{"compound": "α-Al2O3", "space_group": "No. 167", "system": "interstitial Ru atom, total magnetization (μB): 2 for q = +4, 1 for q = +3", "method": "HISS", "remark": "the same atoms are lower as another defect; it has rearranged away from the named sites; an unsure charge correction; this method missed its lab check", "transition level above valence band (+4/+3) [eV]": 1.40, "transition level below conduction band (+4/+3) [eV]": 8.05}
{"compound": "4H-SiC(000-1):H surface", "system": "neutral S atom on C's site, slab area 0.98 nm² per cell", "method": "rev-vdW-DF2//r2SCAN+rVV10", "remark": "r2SCAN+rVV10 missed its lab check; a state is metallic, and so sensitive to the k-mesh", "segregation energy from the fifth atomic layer to the top atomic layer, with that site's H gone to the gas as ½ H2 (negative if favourable) [eV]": -2.36}
{"compound": "Ag + I system (two neutral atoms in free space)", "system": "energies in the center-of-mass system, collision at zero impact parameter, lowest state found", "method": "scalar-relativistic Hartree-Fock", "remark": "not checked against measurements", "distance of closest approach (at 1000 eV) [Å]": 0.728, "distance of closest approach (at 3000 eV) [Å]": 0.525}
{"compound": "monoclinic (P21/c) HfO2 with La on 3.12% of the cation sites and Ta on 3.12% of the cation sites", "system": "stress-free, one quasi-random Hf30LaTaO64 cell", "method": "r2SCAN+rVV10", "remark": "not checked against measurements", "energy relative to the polar Pca21 phase [meV per formula unit]": -34.4}
{"compound": "unimolecular decomposition of RuOI(g) to RuI(g) and O(g)", "method": "PBE0-D3(BJ)//ωB97X-D3(BJ)", "remark": "not checked against measurements; a ground state's spin is unsure", "bond dissociation energy at 0 K [eV]": 4.64}
{"compound": "Ru", "space_group": "No. 194", "system": "substrate-free layer, 1.22 nm thick, parallel to the (11-20) plane, 9 monolayers, 300 K, transport along [0001]", "method": "PBEsol + non-self-consistent spin-orbit coupling on rescaled r2SCAN geometries", "remark": "not checked against measurements; functionals differ widely on its moments", "ballistic conductance per width (Fermi level shifted by -0.2 eV) [G₀/nm]": 17.2, "ballistic conductance per width (Fermi level shifted by -0.1 eV) [G₀/nm]": 15.8, "ballistic conductance per width (Fermi level shifted by +0.1 eV) [G₀/nm]": 17.2, "ballistic conductance per width (Fermi level shifted by +0.2 eV) [G₀/nm]": 17.6}
{"compound": "HfCl4 adsorbed on chlorinated monoclinic HfO2(-111), with 2.3 terminal Cl and 6.9 bridging Cl per nm²", "system": "coverage 0.76 per nm², intact", "method": "ωB97M-V//r2SCAN+rVV10", "remark": "not checked against measurements", "adsorption energy (negative if bound) [eV]": -0.63}
{"compound": "an isolated pair of neutral P and Hg atoms", "system": "lowest electronic state found, relative to the separate atoms", "method": "scalar-relativistic MP2", "remark": "not checked against measurements", "interaction energy (1.8 Å apart) [eV]": 4.010, "interaction energy (2 Å apart) [eV]": 1.640, "interaction energy (2.2 Å apart) [eV]": 0.961, "interaction energy (2.4 Å apart) [eV]": 0.468, "interaction energy (2.6 Å apart) [eV]": 0.248}
{"compound": "adsorbed NH3 + adsorbed F → adsorbed NH2 + adsorbed HF on Al-terminated Al3Ta(110)", "method": "harmonic transition-state theory on rev-vdW-DF2", "remark": "this method missed its lab check on barriers", "log10 of the backward rate constant in s⁻¹ (300 °C, per site at unit coverages)": 8.9}
{"compound": "amorphous In2O3", "system": "metal with a share of the trapped electrons at an O vacancy holding one H (charge -1; with two electrons trapped on metals)", "method": "LAK ΔSCF on r2SCAN geometries", "remark": "not checked against measurements; a learned potential made the glass; most sites may ionize in a larger cell; some sites include a lasting rearrangement of the glass; most sites are probably less stable than at charge +1", "scatter (1σ) of the core-level In 3d binding-energy shift (over 5 sites where that is In) [eV]": 0.22}
{"compound": "α-quartz SiO2", "space_group": "No. 154", "system": "vacancy–C complex (V_O–C_Si), C1-symmetric defect with net charge +2", "method": "r²SCAN", "remark": "further local modes may be missing", "mean distance from C to 3 O neighbours (for the defect's C) [Å]": 1.281, "net spin moment [μB]": 0}
{"compound": "loss of one O atom from adsorbed CCO to the Mo(321) surface, leaving C2* and O*", "method": "RPBE//rev-vdW-DF2", "remark": "not checked against measurements", "reaction energy (each species adsorbed separately) [eV]": -1.56}
{"compound": "slab model of the orthorhombic Pca21 ZrO2 (100) surface (free-standing, 6 cation layers)", "system": "polar c axis, coverage of 2 H2O per 26 Å² on each face", "method": "r2SCAN+rVV10", "remark": "the same calculation in HSE06 missed its lab check; sensitive to the arrangement of H; the k-mesh can miss a band edge", "ionisation energy (from the bulk band edge, mean of both faces) [eV]": 6.29}
{"compound": "Rh(C2H4)2/RhAl(110) with mixed Al/Rh termination", "method": "optB88-vdW//rev-vdW-DF2", "remark": "the same calculation in rev-vdW-DF2 missed its lab check", "formation energy (against Rh(s), CH4(g) and H2(g)) [eV]": 3.12}
{"compound": "bare Cu(111)", "system": "reaction [C2H3O2]* + HfCp(NMe2)3 → NMe2* + [C2H3O2]Hf(C5H5)(NMe2)2* (HfCp(NMe2)3 = (cyclopentadienyl)tris(dimethylamido)hafnium) at a full inhibitor layer of acetic acid (bound by AcOH → C2H3O2* + ½ H2; 6.7 per nm²), less one molecule per cell,, 1.48 nm² cell, gas at 10 Pa", "method": "transition-state theory on rev-vdW-DF2//r2SCAN+rVV10", "remark": "not checked against measurements; an unconfirmed saddle; with estimated vibrations", "log10 of the rate constant of the reaction from the adsorbed state in s⁻¹ (250 °C)": -3.4}
{"compound": "In dangling bond with two P and one O back bonds near the interface between HfO2 and In-terminated InP(001)", "system": "0.9 Å into the InP from interface 2, the lower cation-terminated (001) face of InP against HfO2, total charge +1, reaction: In-H + H in a bond of the channel → bare In + H2", "method": "HSE06 + transition-state theory with a kT/h prefactor", "remark": "one path at one site in one model; the bonds that change differ from those named; the reactants have a lower arrangement; not checked against measurements", "log10 of the zero-point-corrected forward rate per second (at 125 °C)": 8.3, "log10 of the zero-point-corrected forward rate per second (at 400 °C)": 10.4}